When tetragonal Rb₇Au₃O₂ (space group I4/mmm) is calculated with r2SCAN meta-GGA, the hole mass (in the ab plane) is 1.1 m_e.

We ran r2SCAN+U on tetragonal Sr₃Co₂O₄Cl₂ (space group I4/mmm) and found that its hole mass (in the ab plane) is 0.66 m_e.

We ran r2SCAN meta-GGA on trigonal Na₂SnTeO₆ (space group P3̄1c) and found that its hole mass (in the ab plane) is 9.5 m_e and its hole mass (along c) is 47 m_e.

When RaMnO3 (space group P63/mmc) is calculated with r2SCAN+U, the hole mass (in the ab plane) is 6.3 m_e and the hole mass (along c) is 2.9 m_e.